As in an interstitial position in Ge4SeS3 [P-1] (atomically ordered alloy) was studied in DD-RSH-CAM (remark: a lower state may be missing; a further charge may be stable; this method missed its lab check), where its highest thermodynamically stable charge state equals 3 e and its lowest charge state that is stable equals -1 e.
Ag replacing Ge in α-GeSe was studied in HSE06 hybrid DFT (remark: a further charge may be stable), where its highest thermodynamically stable charge state equals 0.00 e and its lowest charge state that is stable equals -1 e.
Within r²SCAN with HSE06 band edges, Br replacing O in tetragonal perovskite BaTiO3 (substitutional site 1b, coordination number 2 with Ti ligands, mean bond length at the site 2.05 Å) (remark: the perfect host is probably unstable at 0 K; a further charge may be stable; this method missed its lab check) is found to have a highest thermodynamically stable charge state of 1 e and a lowest charge state that is stable of 0.00 e.
Within HSE06 hybrid DFT, Cr in an interstitial position in Al7BN8 [Cm] (atomically ordered alloy) (remark: a lower state may be missing; a further charge may be stable; this method missed its lab check) is found to have a highest thermodynamically stable charge state of 3 e and a lowest charge state that is stable of -3 e.
Cl replacing As in luzonite-type Ga3AlAs4 (atomically ordered alloy) was studied in DD-RSH-CAM, where its highest thermodynamically stable charge state equals 2 e and its lowest charge state that is stable equals 0.00 e.
Y replacing Zn in zinc blende ZnS was studied in HSE06 hybrid DFT (remark: this method missed its lab check), where its highest thermodynamically stable charge state equals 1 e and its lowest charge state that is stable equals 0.00 e.
Within r²SCAN+rVV10 with HSE06 band edges, I on Te's site in Bi3SbTe6 [R-3m] (an ordered alloy, on the 3a site with 6 Bi neighbours at a mean 3.26 Å) (remark: a further charge may be stable; this method missed its lab check) is found to have a highest thermodynamically stable charge state of 1 e and a lowest charge state that is stable of 0.00 e.
Within HSE06 hybrid DFT, Bi replacing Ca in alpha-CaF2 (remark: a further charge may be stable; the carriers may be the host's own; a charge may not be stable) is found to have a highest thermodynamically stable charge state of 3 e.
Ga replacing Cd in CdTe was studied in DD-RSH-CAM (remark: a lower state may be missing; a charge may not be stable; a further charge may be stable; this method missed its lab check), where its highest thermodynamically stable charge state equals 1 e and its lowest charge state that is stable equals -1 e.
Within r²SCAN with HSE06 band edges, P replacing Al in normal spinel MgAl2O4 (remark: a further charge may be stable) is found to have a highest thermodynamically stable charge state of 2 e and a lowest charge state that is stable of 0.00 e.
Pt replacing Cd in wurtzite CdS was studied in HSE06 hybrid DFT, where its highest thermodynamically stable charge state equals 1 e and its lowest charge state that is stable equals -1 e.
Li in an interstitial position in Al8SbAs7 [F-43m] (atomically ordered alloy) was studied in DD-RSH-CAM (remark: a lower state may be missing; this method missed its lab check), where its highest thermodynamically stable charge state equals 1 e and its lowest charge state that is stable equals 0.00 e.
Within HSE06 hybrid DFT, C on Se's site in MgZn7Se8 [F-43m] (an ordered alloy, on the 16e site with 3 Zn + 1 Mg neighbours at a mean 2.47 Å) (remark: a charge may not be stable) is found to have a highest thermodynamically stable charge state of 2 e.
Pt replacing In in InSb was studied in HSE06 hybrid DFT (remark: this method missed its lab check), where its highest thermodynamically stable charge state equals 1 e.
Within DD-RSH-CAM, Au replacing Zn in MgZn3Se4 [P-43m] (atomically ordered alloy) (remark: a lower state may be missing; a further charge may be stable; this method missed its lab check) is found to have a highest thermodynamically stable charge state of 1 e and a lowest charge state that is stable of -1 e.
Co in an interstitial position in Ga3AlP4 [P-43m] (atomically ordered alloy) was studied in r²SCAN with HSE06 band edges (remark: a lower state may be missing), where its highest thermodynamically stable charge state equals 1 e and its lowest charge state that is stable equals -1 e.